{"formula": "trigonal PtCaP", "sg": "#164", "case": "neutral P-site vacancy, 54 atoms/cell", "xc": "r²SCAN+SOC", "density of electronic states g(E) within roughly 0.4 eV on either side of the Fermi level [states/eV per atom]": 0.459}
{"formula": "monoclinic Cu2Ni3Co2Ru", "sg": "#12", "xc": "DFT (PBEsol)", "density of electronic states g(E) within roughly 0.4 eV on either side of the Fermi level [states/eV per atom]": 1.392, "spin polarisation in the vicinity of the Fermi level [%]": -35.10, "largest atomic spin magnetic moment [μB]": 1.397, "ΔE_mix vs. Immm RuNi5Cu2 and Immm RuCo5Cu2 [meV per atom]": 17.53}
{"formula": "tetragonal ordered Ag2Te0.5S2.5", "sg": "#87", "xc": "LDA (VWN)", "density of electronic states g(E) within roughly 0.4 eV on either side of the Fermi level [states/eV per atom]": 0.464}
{"formula": "BaSbAs", "sg": "P21/m", "case": "La substituting for Ba, 1 in 8", "xc": "DFT (PBEsol)", "density of electronic states g(E) within roughly 0.4 eV on either side of the Fermi level [states/eV per atom]": 0.306}
{"formula": "cubic Co7Zr4Ge6", "sg": "#229", "case": "neutral Ge-site vacancy, 34 atoms/cell", "xc": "DFT (PBEsol)", "density of electronic states g(E) within roughly 0.4 eV on either side of the Fermi level [states/eV per atom]": 0.639}
{"formula": "orthorhombic Ti3TaC4", "sg": "#65", "case": "neutral Ta-site vacancy, 48 atoms/cell", "xc": "DFT (r2SCAN)", "density of electronic states g(E) within roughly 0.4 eV on either side of the Fermi level [states/eV per atom]": 0.210}
{"formula": "Sr4Cr3O10", "sg": "I4/mmm", "xc": "r²SCAN-L", "remark": "not the ground state", "density of electronic states g(E) within roughly 0.4 eV on either side of the Fermi level [states/eV per atom]": 0.459, "spin polarisation in the vicinity of the Fermi level [%]": 99.63, "largest atomic spin magnetic moment [μB]": 1.923}
{"formula": "trigonal Pd6Y2P3", "sg": "#157", "xc": "WC", "density of electronic states g(E) within roughly 0.4 eV on either side of the Fermi level [states/eV per atom]": 0.432}
{"formula": "orthorhombic ZnCa", "sg": "#63", "case": "neutral C interstitial, 24 atoms/cell", "xc": "DFT (r2SCAN)", "density of electronic states g(E) within roughly 0.4 eV on either side of the Fermi level [states/eV per atom]": 0.645}
{"formula": "tetragonal Pd2Si (dipalladium silicide)", "sg": "#129", "xc": "DFT (LDA)", "density of electronic states g(E) within roughly 0.4 eV on either side of the Fermi level [states/eV per atom]": 0.185}
{"formula": "Y5Ge3", "sg": "Fmmm", "xc": "DFT (LDA)", "density of electronic states g(E) within roughly 0.4 eV on either side of the Fermi level [states/eV per atom]": 1.007}
{"formula": "Ta3Nb2Fe", "sg": "Cmmm", "case": "neutral Ta vacancy (next to 4 Fe, 4 Nb and 6 Ta), 24-atom cell", "xc": "hybrid DFT (HSE06)", "density of electronic states g(E) within roughly 0.4 eV on either side of the Fermi level [states/eV per atom]": 0.898, "spin polarisation in the vicinity of the Fermi level [%]": 3.94, "total magnetic moment per cell [μB]": 5.028, "largest atomic spin magnetic moment [μB]": 2.857}
{"formula": "TiPd4Al3", "sg": "R-3m", "case": "neutral Al-on-Ti antisite, 32-atom cell", "xc": "MS1", "density of electronic states g(E) within roughly 0.4 eV on either side of the Fermi level [states/eV per atom]": 0.438}
{"formula": "HfZr3Bi4", "sg": "Pmmn", "case": "Ta substituting for Hf, 1 in 4", "xc": "DFT (r2SCAN)", "density of electronic states g(E) within roughly 0.4 eV on either side of the Fermi level [states/eV per atom]": 0.547}
{"formula": "hexagonal Ga4Mo7TaC4", "sg": "#187", "case": "dopant pair: middle", "xc": "HSE12s", "density of electronic states g(E) within roughly 0.4 eV on either side of the Fermi level [states/eV per atom]": 0.460}
{"formula": "MgYPd5P2", "sg": "P4/mmm", "xc": "DFT (PBEsol)", "density of electronic states g(E) within roughly 0.4 eV on either side of the Fermi level [states/eV per atom]": 0.275}